Computed values

rhombohedral Ba2PtNiO6 in R-3m, lattice fixed to that of Sr2PtNiO6 by r2SCAN (remark: doubtful: the run may have ended in a false, metastable or unconverged electronic or spin state) → magnetic moment per atom 0.1 μ_B/atom
TiMn4In in F-43m by r²SCAN+rVV10 (remark: doubtful) → average volume per atom 17 A^3/atom